When initially unpassivated InP(110) with oxygen adsorbed to an areal density of 8.2 atoms/nm² (1.47 nm² supercell) is calculated with r²SCAN+rVV10 (remark: a rebuilt layer, which a real surface needn't reach; from a provisional projection), the mean ICOHP of the intact In–P back bonds before modification, for surface In bonded to 1 O of the added atoms is -4.61 eV and the mean ICOHP per intact In–P back bond in the modified surface, surface In carrying 1 added O is -4.62 eV.